r2SCAN meta-GGA predicts that Ba2AuAs (Fm-3m) has a crystal density of 7.14 g cm⁻³ and a cohesive energy of 3.73 eV atom⁻¹.

r2SCAN+rVV10 gives Cs3Ga6Ge7As4 (F-43m) a crystal density of 5.52 g cm⁻³, an energy above the lowest-energy combination of other phases of 49 meV atom⁻¹, a cohesive energy of 3.33 eV atom⁻¹ and a DOS(EF) of 0.10 per eV per atom.